Simulation summary

According to LDA, MgRbBO3 in P6_3/mmc has a CBM effective mass of 0.41 m₀. At the PBE level, the scandium yttrium indium nitride Sc8YInN10 in P-1 (remark: doubtful) shows a CBM effective mass of 0.31 m₀. At the PBE level, the thallium zinc titanium sulfide Tl2ZnTiS4 in C2/m ([100], [010] shear strain component = +3%) (remark: doubtful) shows a CBM effective mass of 0.59 m₀. According to WC, the calcium cobalt oxide CaCo2O4 in Fd-3m has a CBM effective mass of 1.44 m₀. At the r²SCAN level, In2TeS in Fmmm (remark: doubtful: the gap is so narrow that the bands may be inverted) shows a CBM effective mass of 0.55 m₀. According to PBEsol, Zn3SeTe2 in I-4m2 ([001] axis strained uniaxially by -1.2%) has a CBM effective mass of 0.09 m₀. At the GLLB-SC level, InGa2N3 in Cm (+2% biaxial strain in the (100) plane) shows a CBM effective mass of 0.11 m₀. At the SCAN level, the cadmium tin oxide CdSn3O4 in P4mm shows a CBM effective mass of 0.94 m₀.